Calculated properties

We ran r2SCAN on Cu4Ni15Ta in No. 123 and found that its average Bader charge of Ta is 1.37 e, its average Bader charge of Ni is -0.10 e and its average Bader charge of Cu is 0.04 e. We ran r2SCAN on Li2OPY in No. 123 and found that its average Bader charge of Li is 0.88 e, its average Bader charge of Y is 1.91 e, its average Bader charge of P is -2.04 e and its average Bader charge of O is -1.64 e. When TmN (thulium nitride) in No. 225 is calculated with r2SCAN, the average Bader charge of Tm is 1.92 e and the average Bader charge of N is -1.92 e. When CoNi2Se6 in No. 12 is calculated with r2SCAN+rVV10, the average Bader charge of Ni is 0.48 e, the average Bader charge of Co is 0.55 e and the average Bader charge of Se is -0.25 e. When RhRuSc2 in No. 225 is calculated with r2SCAN, the average Bader charge of Sc is 1.52 e, the average Bader charge of Ru is -1.48 e and the average Bader charge of Rh is -1.57 e. We ran r2SCAN on CsSbO(OH)4 in P-1 and found that its average Bader charge of Cs is 0.90 e, its average Bader charge of Sb is 3.07 e, its average Bader charge of O is -1.29 e and its average Bader charge of H is 0.62 e. When MgCr2O4 in Cmcm is calculated with r2SCAN+U, the average Bader charge of Mg is 1.77 e, the average Bader charge of Cr is 1.84 e and the average Bader charge of O is -1.36 e. When SrLaAu in Cmcm is calculated with r2SCAN, the average Bader charge of Sr is 1.30 e, the average Bader charge of La is 0.36 e and the average Bader charge of Au is -1.66 e.